{"compound": "amorphous indium gallium zinc oxide with an atomic ratio of In:Ga:Zn = 1:1:4", "system": "Ga atom (with a share of the trapped electrons; neighbours O at 1.89, 1.91 and 1.94 Å; nearest metal Zn at 2.93 Å; 2.48 Å from the defect) at interstitial H (charge -1; as a hydroxyl; nearest metals Ga at 2.5 Å, In at 2.5 Å, In at 2.6 Å, In at 2.7 Å and Zn at 2.8 Å)", "method": "DFT-r2SCAN", "remark": "such values missed their lab check; a learned potential made the glass; it may ionize in a larger cell; metals trap two of the electrons, and in HSE06 such forms are almost never as stable as charge +1; includes a lasting rearrangement of the glass", "C_Q(⁷¹Ga) [MHz]": -9.7, "ηQ": 0.62}